DFT results

| compound | symmetry | theory | remark | result |
|---|---|---|---|---|
| monoclinic Sc4Se4TeS | No. 12 | r²SCAN | - | hole eff. mass (directional harmonic avg.) 0.352 m0; largest normal-mode wavenumber at the simulation cell's Brillouin-zone center 306.3 cm-1; mixing energy relative to Sc2Se2Te and Sc2Se2S in the Immm structure 28.07 meV/atom |
| monoclinic InScGaAl2N5 | No. 8 | GGA-PBEsol | doubtful | hole eff. mass (directional harmonic avg.) 0.849 m0 |
| orthorhombic Rb2Mg3GeP4 | No. 21 | EV93 | doubtful | hole eff. mass (directional harmonic avg.) 1.058 m0 |
| orthorhombic CuAgWS4 | No. 23 | rVV10 | - | hole eff. mass (directional harmonic avg.) 1.011 m0; modulus of rigidity (Hill average) 16.77 GPa; aggregate Young's modulus Y (VRH) 42.07 GPa; largest normal-mode wavenumber at the simulation cell's Brillouin-zone center 431.7 cm-1; mixing energy relative to Cu2WS4 and Ag2WS4 in the I-42m structure -5.560 meV/atom; νH 0.254 |